Formula	Symmetry	Case	Method	Result	lab value
NbW₂MoB₄	#38	-	r2SCAN+D3(BJ)	N(E) within ~0.2 eV of EF 0.337 states/eV per atom	-
Ti2AgAl3	P3m1	-	r²SCAN	ρab (phonon-limited, 300 K) 42.28 uOhm cm; 300 K lattice-scattering resistivity along c 92.44 uOhm cm; EPC constant λ 0.706; mean free path of electrons at 300 K 2.774 nm	-
TiNbGaAl	#47	-2% isotropic strain within the (100) plane	HSE06	avg. Fermi velocity vF 6.658 10⁵ m/s; E_strain 7.500 meV per atom; direction-averaged in-plane stress σip (positive for tension) -3.734 GPa	-
In3Al3Sb2As4	P3m1	at 1 GPa	GGA-PBEsol	lowest zone-center optical phonon frequency (negative if imaginary) 28.22 cm⁻¹	-
V₂MoO₈	#35	+1% isotropic strain within the (001) plane	HSE06	calculated band gap 2.07 eV	-
LaMnSi₃	#107	-	PBEsol+DMFT	maximum dynamically screened moment of a d shell in the paramagnetic state 0.516 Bohr magnetons; largest instantaneous d-shell moment m_inst 1.992 Bohr magnetons; mass enhancement m*/m 1.387	-
CaZnGa₃	#119	-	GGA-PBEsol	bulk resistivity at room temperature 13.1 uOhm cm	-
LaCaAuAg	#216	in the SrCaAuAg lattice	HISS	N(E) within ~0.2 eV of EF 0.721 states/eV per atom; avg. Fermi velocity vF 5.377 10⁵ m/s	-
CsBr	#194	-	r²SCAN	a-axis length 5.017 angstrom; lattice parameter c 8.894 angstrom; mass density 3.645 g cm⁻³; nearest-neighbor distance averaged over all atoms 3.652 angstrom; mean bond length at the Cs site for 6-fold coordination 3.652 angstrom	CsBr (phase not stated): density 4.44 g/cm³ (cubic)
TiAgAl	#194	in the TiPdAl lattice	r²SCAN	nearest-neighbor distance averaged over all atoms 2.600 angstrom; Ag-site bond length averaged over the 11 nearest neighbours 2.763 angstrom	-
Ga3AlPSb3	Cm	-	r2SCAN+D4	calculated band gap 0.35 eV	-
Sn₂PbSi	#122	-	GGA-PBEsol	lowest zone-center optical phonon frequency (negative if imaginary) 28.83 cm⁻¹	-
Sr2ScNbO6	C2/m	+2.4% shear strain between [001] and [010]	AM05	calculated minimum vertical band gap 3.048 eV	-
Ag₄OBrI	#107	-	GGA-PBEsol	V/N 20.4 A^3/atom	-
LaPdZnGe₂	#119	-	MS2	calculated band gap 0.00 eV	-
Sc₂Ge	#129	in the Ti₂Ge lattice	r²SCAN	bulk resistivity at room temperature 44.2 uOhm cm	-
CsRbPdH₄	#118	-	GGA-PBEsol	bulk modulus B 13 GPa	-
Na3Li3TePo2	Imm2	-	r²SCAN	lowest zone-center optical phonon frequency (negative if imaginary) 43.82 cm⁻¹; mean electronic dielectric constant ε∞ 4.606; n∞ (orientational average) 2.146	-
LiCd₂AlSe₄	#82	pressure: 2 GPa	GLLB-SC	calculated minimum vertical band gap 3.242 eV	-
Ti₃Si₄	#139	-	optPBE-vdW	ΔEf -0.28 eV atom⁻¹	-
MnIn	P6/mmm	+2% uniaxial strain along [11-20]	GGA-PBEsol	N(E) within ~0.2 eV of EF 1.016 states/eV per atom; spin polarization around the Fermi energy -52.21 %; highest spin moment of any atom 2.957 Bohr magnetons; E_strain 1.332 meV per atom; uniaxial stress σ (positive in tension) 1.375 GPa	-
Na₂YSbS₄	#10	-	r²SCAN	ΔEf -1.47 eV atom⁻¹	-
Au₆InSn	#225	-	r²SCAN	mass density 15.71 g cm⁻³; nearest-neighbor distance averaged over all atoms 2.980 angstrom; a-axis length 8.428 angstrom; Au-site bond length averaged over the 12 nearest neighbours 2.980 angstrom	-
SrHfO₃	#167	-	GGA-PBEsol	mass density 7.707 g cm⁻³; nearest-neighbor distance averaged over all atoms 2.160 angstrom; a-axis length 5.779 angstrom; lattice parameter c 14.04 angstrom; Sr-site bond length averaged over the 6 nearest neighbours 2.702 angstrom	SrHfO3 (orthorhombic perovskite, Pnma): density 7.6 g/cm³
Cs₄RbCuO₂Te	#123	-	r²SCAN	ΔEf -1.19 eV atom⁻¹	-
MoPd3	I4/mmm	-	r²SCAN	ΔEf -0.03 eV atom⁻¹	-
B2 TiRu	#221	-	GGA-PBEsol	bulk modulus B 235 GPa	-
Cd₂Zn₄Se₃Te₃	#156	-	PET-OMAD-S (machine-learned potential)	second-order elastic constant C44 14.18 GPa; polycrystalline Poisson's ratio ν (Hill average) 0.339; longitudinal wave speed cL in a polycrystal 3.624 km/s; S-wave velocity of the polycrystalline material 1.788 km/s; Debye temperature from elastic constants 199.0 K	-
FeSi	Pm-3m	-2% biaxial strain in the (111) plane	GGA-PBEsol	V/N 10.0 A^3/atom	-
CaLi₂Zn₂	#139	-	HSE06	N(E) within ~0.2 eV of EF 0.442 states/eV per atom	-
TlAuI₂	#12	-	SCAN+rVV10	V/N 39.9 A^3/atom	-
SrSiSn₃	#42	in the SrAlSn₃ lattice	HSE06	calculated band gap 0.00 eV	-